compound; system; method; remark; excess stress per face along the cell's 5.25 Å edge (positive if tensile) [N/m]; excess stress per face perpendicular to the cell's 5.25 Å edge (positive if tensile) [N/m]; magnitude of the shear excess stress per face along the cell's 5.25 Å edge [N/m]
unsupported 12-cation-layer (011) slab cleaved from ferroelectric o-Hf0.5Zr0.5O2 (Pca21); polar axis c, Hf and Zr in alternate planes, bare; r2SCAN+rVV10; "not checked against measurements; includes the effect of the field from its faces' net charge; it may have no barrier to the lower form; only metastable"; -2.60; 2.28; 1.78